DFT results

Q: What does DFT (PBEsol) give for La6P2Se3S (C2, No. 5)?
A: The density of states within about 0.4 eV of the Fermi level is 0.466 states/eV per atom, the highest zone-centre vibration of the computed cell is 267.6 cm⁻¹ and the energy of mixing from La3PSe2 and La3PS2 in the Immm structure is 2.749 meV/atom.